[DFT (r2SCAN)] YGaAl (Pnma): unscreened Drude plasma energy = 3.42 eV, lowest unscreened intraband plasma energy over electric-field directions = 2.98 eV, first (lowest) plasmon energy = 14.30 eV, solar energy absorption of an opaque layer = 44 %, T_vis of a 10 nm film = 21 %, width of the hyperbolic region = 0.00 eV
[DFT (r2SCAN)] intermetallic Ag12AlSn3 (P4/mmm): unscreened Drude plasma energy = 7.20 eV, lowest unscreened intraband plasma energy over electric-field directions = 6.67 eV, negative of the ratio of the real to the imaginary part of the permittivity at 633 nm = 2.6, solar energy absorption of an opaque layer = 20 %, T_vis of a 10 nm film = 42 %, width of the hyperbolic region = 0.00 eV
[DFT (r2SCAN)] calcium gallium germanide CaGa2Ge (Pnma): unscreened Drude plasma energy = 2.94 eV, lowest unscreened intraband plasma energy over electric-field directions = 1.57 eV, first (lowest) plasmon energy = 13.58 eV, solar energy absorption of an opaque layer = 39 %, T_vis of a 10 nm film = 16 %, width of the hyperbolic region = 0.00 eV
[DFT (r2SCAN)] yttrium iridium indium boride Y2Ir5InB2 (P4/mbm): unscreened Drude plasma energy = 2.26 eV, lowest unscreened intraband plasma energy over electric-field directions = 1.93 eV, first (lowest) plasmon energy = 13.50 eV, solar energy absorption of an opaque layer = 48 %, T_vis of a 10 nm film = 21 %, width of the hyperbolic region = 0.00 eV
[DFT (r2SCAN)] palladium zinc antimonide Pd5Zn2Sb (Fmm2): unscreened Drude plasma energy = 3.92 eV, lowest unscreened intraband plasma energy over electric-field directions = 3.32 eV, negative of the ratio of the real to the imaginary part of the permittivity at 633 nm = 0.37, solar energy absorption of an opaque layer = 36 %, T_vis of a 10 nm film = 27 %, width of the hyperbolic region = 0.00 eV
[DFT (r2SCAN)] intermetallic TiWMn2 (P4/mmm): unscreened Drude plasma energy = 4.59 eV, first (lowest) plasmon energy = 11.25 eV, solar energy absorption of an opaque layer = 40 %, T_vis of a 10 nm film = 8 %, width of the hyperbolic region = 0.00 eV, mean imaginary part of the interband dielectric function from 800 to 2500 nm = 18
[DFT (r2SCAN)] Y3Pt4Ge2 (C2/m): unscreened Drude plasma energy = 3.80 eV, lowest unscreened intraband plasma energy over electric-field directions = 2.89 eV, first (lowest) plasmon energy = 14.16 eV, negative of the ratio of the real to the imaginary part of the permittivity at 633 nm = 0.33, solar energy absorption of an opaque layer = 42 %, T_vis of a 10 nm film = 39 %
[DFT (r2SCAN)] YAcCu2Ge2 (P-3m1): unscreened Drude plasma energy = 2.47 eV, lowest unscreened intraband plasma energy over electric-field directions = 1.68 eV, first (lowest) plasmon energy = 13.53 eV, negative of the ratio of the real to the imaginary part of the permittivity at 633 nm = 0.06, solar energy absorption of an opaque layer = 51 %, T_vis of a 10 nm film = 33 %